Simulation summary

At the HSE06@PBE level, the (110) surface of Li4C2PN3 (Amm2) (6.0 Å film) shows an ionization energy of 5.30 eV.
At the HSE06 level, Si substituting for Sc in a sheet of ScTeCl (doped with 14.3% silicon, biaxially strained in-plane by +1%) (remark: doubtful) shows an ionization energy of 5.32 eV.
According to PBE0@PBE, the (101̄0) Sr₂MgH₆ surface (P3̄m1) (slab thickness = 9.4 Å) has an ionization energy of 3.82 eV.
At the r2SCAN level, a sheet of Sb2Se3 shows an ionization energy of 5.38 eV.
According to PW91, a (010)-oriented film of K₂Au₂GeSe₄ (~10 Å thick, indexed on the ordered crystal's axes, outermost Se replaced by Te) has an ionization energy of 4.98 eV.
At the HSE06@PBE level, the (010) Si₂N₂O surface (Cmc2₁) (slab thickness = 8.2 Å) shows an ionization energy of 7.44 eV.
At the PBEsol level, the (112̄0) 2H-GaSb surface (slab thickness = 12.9 Å) shows an ionization energy of 4.65 eV. In the lab, GaSb (F-43m) shows an ionisation energy of 4.8 eV (photoemission threshold).
At the r2SCAN level, the (010) ordered Ge₀.₂₅Si₀.₇₅ surface (Pmc2₁) (13.4-Å-thick slab passivated with hydrogen) shows an ionization energy of 4.53 eV.
At the HSEsol level, the (100) NaZnP surface (P4/nmm) (slab thickness = 12.0 Å) shows an ionization energy of 4.16 eV.
At the r2SCAN level, the (112̄0) CdZnSeTe surface (R3m) (slab thickness = 8.6 Å) shows an ionization energy of 5.74 eV.
At the PBE+D3(BJ) level, a free-standing 2D crystal of beta-HfNBr (3-layer slab) shows an ionization energy of 6.09 eV.
According to PBE, the (001) LaAsO₃ surface (P2₁/m) (slab thickness = 6.1 Å) has an ionization energy of 5.05 eV.
According to HSE06@PBE, a free-standing 2D crystal of ZrSSe (P3m1) (3-layer slab) (remark: doubtful) has an ionization energy of 6.21 eV.
According to PBEsol, the (010) ZnGeN₂ surface (P2₁/c) (slab thickness = 9.6 Å) has an ionization energy of 5.87 eV.
According to PBE, the (101) ordered Sr₀.₅Ba₀.₅H₂ surface (P4/mmm) (slab thickness = 7.1 Å) has an ionization energy of 4.21 eV.
At the PBE level, the (112̄0) Ga₃NAs₂ surface (P3m1) (slab thickness = 5.6 Å) shows an ionization energy of 4.94 eV.